Mn replacing Ga in zinc blende gallium antimonide was studied in r²SCAN+rVV10, where its Mn–Sb nearest-neighbour bond length for charge 0 equals 2.65 Å, its Mn displacement from the ideal lattice site, charge state 0 equals 0.09 Å, its Mn–Sb nearest-neighbour bond length for charge -1 equals 2.65 Å and its Mn displacement from the ideal lattice site, charge state -1 equals 0.10 Å.